Simulation summary

crystal & symmetry & case & theory & remark & result \\
\hline
PtNiAl2 & Pmmm & (110) surface, 4.2 Å film & PBEsol & doubtful: it includes the strain energy of another functional's geometry & E_surf 1.8 J/m^2 \\
monoclinic Ta3VO10 & Pm & N replacing O (N_O) (site 6 of 10), 10% N & r2SCAN & doubtful & unit-cell edge length a 3.936 angstrom; volume change per atom 1.367 % \\
orthorhombic Si2GeO6 & C222 & - & revPBE & doubtful: it includes the strain energy of another functional's geometry & mixing energy relative to SiO2 and GeO2 in the P6222 structure 10.22 meV per atom \\
arsenopyrite-type FeSbS & - & (010) facet, 5.8 Å film & PBEsol & doubtful & ionization potential (IP) 4.9 eV \\